formula, system, functional, result
zinc-blende gallium antimonide, gallium–antimony divacancy, HSE, total magnetic moment in charge state 0 0 μ_B; total magnetic moment in charge state -2 0 μ_B
double perovskite ReCaSr2O6, "(001) surface, O-terminated, with O and CaRe beneath", r²SCAN, work function φ 3.29 eV